Formula; Symmetry; Case; Functional; Remark; ε(−1/0) − E_v [eV]; E_c − ε(−1/0) [eV]
monoclinic Nd(SO4)(OH); P21/c; N_O defect, site 4e at 0.2 0.07 0.95; r2SCAN with HSE06 band edges; 4f levels left out; 2.83; 4.56